Simulation summary

The (010) surface of Sc4BBrCl4 in C2/m (5.3 Å film) was studied in vdW-DF3-opt2 (remark: doubtful: it includes the strain energy of another functional's geometry), where its surface energy per unit area equals 1.10 J m⁻².
Within GGA-PBEsol, a thin (111)-oriented layer of Mn3Sb (about 9 Å thick, with Fe for the outermost Mn) is found to have an electron work function of 4.44 eV.
A (010) slab of NiFe5 in C2/m, No. 12 (14.6 Å film) was studied in vdW-DF2 (remark: not the ground state; doubtful), where its electron work function equals 4.50 eV.
Within GGA-PBEsol, a (10-10) slab of Al3ZnSc2 in P6_3/mmc, No. 194 (13.8 Å film) is found to have an electron work function of 3.71 eV.
Within HSE06+D3(BJ), a 2D slab of HfSTe in P3m1, No. 156 (2 layers) is found to have a computed bandgap of 0.42 eV.
Ba substituting for Cs in Cs2CaF4 in I4/mmm (1 in 10) was studied in r2SCAN+D3(BJ)-ATM+SOC (remark: doubtful: it includes the strain energy of another functional's geometry), where its ΔE_sub equals 0.98 eV.
A (001) slab of AgCr2S4 in C2/m, No. 12 (10.5 Å film) was studied in HSE06, where its max. atomic spin moment m_s equals 2.780 Bohr magnetons.
Hf14SrSi9 in P1, No. 1 (far pair) was studied in LDA, where its near-Fermi-level density of states (DOS, window half-width ≈ 0.4 eV) equals 0.554 states/eV per atom.
Within r²SCAN, BaGeAsP in I2_12_12_1, No. 24 is found to have a m_h* (harmonic average over directions) of 0.338 m_0, a Hill shear modulus of 22.69 GPa, a VRH Young's modulus of 58.69 GPa, a mixing energy relative to BaGeP2 and BaGeAs2 in the I-42d structure of 5.911 meV per atom, a Poisson's ratio (Hill) of 0.293 and a polycrystalline longitudinal sound velocity of 4.013 km s⁻¹.
A neutral Ru vacancy in YRuGa in P-6m2 (36-atom cell, from the pure elements) was studied in rev-vdW-DF2 (remark: doubtful: it includes the strain energy of another functional's geometry), where its defect formation energy equals 0.90 eV.
Within r²SCAN, CuNi in I4_1/amd, No. 141 is found to have a V/N of 10.9 Å³ per atom.
Within r2SCAN+SOC, a palladium dopant on a platinum site (Pd_Pt) (site 1 of 3) in Ga3Pt4Ba2Sb in C222, No. 21 (1 in 12) (remark: doubtful: it includes the strain energy of another functional's geometry) is found to have a ΔE_sub of 0.09 eV.
Within optPBE-vdW, a sheet of CdZn2Se3 in P21/m (1 layer) is found to have an IP of 6.16 eV.
PbSrGeSe4 in Ama2, No. 40 was studied in PET-OMAD-S (machine-learned potential), where its highest zone-center phonon frequency of the computed cell equals 267.8 1/cm and its mixing energy relative to Sr2GeSe4 and Pb2GeSe4 in the Ama2 structure equals -11.46 meV per atom.
A neutral V vacancy (14-fold site) in V5GaB2 in I4/mcm (32-atom cell) was studied in HSE06, where its near-Fermi-level density of states (DOS, window half-width ≈ 0.4 eV) equals 0.348 states/eV per atom.
Ir8Ru2Fe in Cm, No. 8 was studied in HSE06 (remark: not the ground state; doubtful: it includes the strain energy of another functional's geometry), where its mixing energy relative to Fe3Ir8 and Ru3Ir8 in the C2/m structure equals 8.404 meV per atom.
A gallium dopant on a silicon site (Ga_Si) (site 3 of 5) in Ni3CoVSi7 in Amm2, No. 38 (1 in 14) was studied in r²SCAN, where its ΔE_sub equals 0.13 eV.
Within HSE06, a thin (100)-oriented layer of GaCu2Ca2 (about 8 Å thick, with Ba for the outermost Ca) is found to have a near-Fermi-level density of states (DOS, window half-width ≈ 0.2 eV) of 0.504 states/eV per atom.
Y2ScN3 in P-3m1 was studied in HSE06, where its computed largest gap near E_F equals 0.979 eV and its computed HOMO-LUMO gap equals 0.979 eV.
Within r²SCAN, a (110) slab of AuPdCa2 in Fm-3m, No. 225 (5.0 Å film) is found to have a surface energy per unit area of 0.68 J m⁻².
An indium dopant on an aluminum site (In_Al) in Heusler AlCo2Ti (1 in 8) was studied in GGA-PBEsol, where its near-Fermi-level density of states (DOS, window half-width ≈ 0.4 eV) equals 0.574 states/eV per atom, its spin polarization around the Fermi energy equals 38.91 %, its total magnetization of the cell equals 7.806 Bohr magnetons and its max. atomic spin moment m_s equals 0.628 Bohr magnetons.
A sheet of Sb3Se4 in C2/m (2 layers) was studied in r2SCAN+D3(BJ) (remark: doubtful: two programs disagree under rev-vdW-DF2), where its cleavage energy equals 0.24 J m⁻².
Within r²SCAN, the (100) surface of LaBS3 in P21/m (5.0 Å film) is found to have a CBM depth below vacuum of 3.56 eV.
A chlorine dopant on an oxygen site (Cl_O) in CuLaO3 in R-3c, No. 167 (1 in 24) was studied in HSE06 (remark: doubtful: the cells may differ in a second way, such as a distortion that only some of them made, so their differences needn't come from the stated change), where its ΔE_sub equals -0.29 eV.